trigonal FeH8Mg2Sr (space group P-3m1) / LDA / average volume per atom: 8.9 A^3/atom
monoclinic AlAs2In2P (space group Cm) / PBE / a: 13.92 Å / b-axis lattice constant: 4.208 Å / unit-cell parameter c: 5.959 Å / theoretical density: 4.598 g/cc / mean nearest-neighbour distance: 2.486 Å / ∠(a, c) of the conventional cell: 115.2 degrees
rhombohedral Ba2ClP (space group R-3m), ε_[11-20] = +1.6%, uniaxial / revPBE+D3(BJ) / total energy per atom referenced to zero strain: 1.166 meV atom⁻¹ / tension-positive uniaxial stress: 0.668 GPa
BaIrAgIn2 (space group I4mm), -0.5% uniaxial strain along [110] / r2SCAN / density of electronic states g(E) within roughly 0.2 eV on either side of the Fermi level: 0.568 states/eV per atom / total energy per atom referenced to zero strain: 0.097 meV atom⁻¹ / tension-positive uniaxial stress: -0.198 GPa